Ti2N (space group P42/mnm), interstitial B, under 1 bar each of B2H6 and H2, if no compound forms by r²SCAN (remark: not checked against measurements; beyond the dilute limit, so only a formal value) => common logarithm of the equilibrium B-to-host atom ratio in solid solution at 100 °C -1.4, common logarithm of the equilibrium B-to-host atom ratio in solid solution at 400 °C 1.7, common logarithm of the equilibrium B-to-host atom ratio in solid solution at 800 °C 3.4